compound; symmetry; case; functional; remark; work function [eV]
monoclinic TaNb6Ru7(110); No. 12; film 8.5 angstroms in thickness; DFT-r2SCAN; -; 4.22
tetragonal ThIrSi3(100); No. 107; film 4.2 angstroms in thickness; HSEsol; -; 4.56
rhombohedral Cu7In6(10-11); No. 166; film 4.4 angstroms in thickness; DFT-r2SCAN; -; 4.26
tetragonal BaFeRhAs2(100); No. 119; film 6.0 angstroms in thickness; r2SCAN+rVV10; -; 3.45
MnRh2Sb; I4/mmm; (100) surface, 8.2 Å film; BLYP; -; 3.85
Y2ZnIn; -; (110) surface slab, roughly 10 Å in thickness, outermost In sites occupied by Al; DFT-HSE06; -; 3.68
tetragonal AgInSn2(110); No. 123; film 4.7 angstroms in thickness; DFT-HSE06; doubtful; 4.48
MnFe2Ni3; P4/nmm; (100) surface, 5.2 Å film; DFT-r2SCAN; -; 4.52
orthorhombic Ni2GaGe2(100); No. 59; film 8.0 angstroms in thickness; DFT-PBEsol; -; 4.67
monoclinic HfNb3C2N2(010); No. 8; film 7.7 angstroms in thickness; HISS; -; 4.12
CaPtGeSi2; I4mm; (100) surface, 10.7 Å film; MGGAC; -; 4.14
cubic Ti2MoCu(110); No. 225; film 8.7 angstroms in thickness; TM; -; 4.48